First-principles data

Sr16PdSn7O32 (P2/m) by r2SCANh → mean atomic volume 14.6 Å^3/atom